Simulation summary

GGA-PBEsol gives SnGe2O6 in C2 a shear modulus (Hill average) of 13.60 GPa, a Young's modulus (Hill average) of 35.14 GPa, a Poisson's ratio (Hill average) of 0.292, a longitudinal speed of sound in a polycrystal of 3.197 km/s, a transverse speed of sound in a polycrystal of 1.734 km/s and an elastic Debye temperature of 235.2 K. LDA gives a neutral aluminum vacancy defect (VAl) (site 1 of 3) in Ga₃Al₃PSb₅ in P3m1, trigonal (36-atom cell, from the pure elements) a formation energy of 3.1 eV. LDA gives a sheet of HfSSe in C2/m (2 layers) an electron affinity of 5.5 eV. rev-vdW-DF2 gives a neutral niobium vacancy defect (VNb) in NbSi₂ in P3₂12, trigonal (27-atom cell) a density of states within about 0.4 eV of the Fermi level of 0.325 states/eV per atom.